Formula, System, Method, Mean length of the stretching bonds [Å], Hydrogen-bond length from H to O [Å]
hydroxylated β-Ga₂O₃(010) slab carrying 5.8 bridging and 5.8 terminal OH groups per square nanometer, "band of the O-H stretch of hydrogen-bonded OH bonded to Ga (2 modes per cell), 1.4 nm² cell", r2SCAN+rVV10, 0.975, 1.91